Calculated properties

compound; symmetry; theory; total magnetic moment per atom [μB per atom]
tetragonal LaY7V8O32; I-4; r2SCANh; 0.00
tetragonal RbRu2S2; I4/mmm; DFT-r2SCAN; 0.00
trigonal TiCrAs2; P-3m1; DFT-r2SCAN; 0.00
orthorhombic Sn2SiSe6; Ibam; r2SCAN+rVV10; 0.00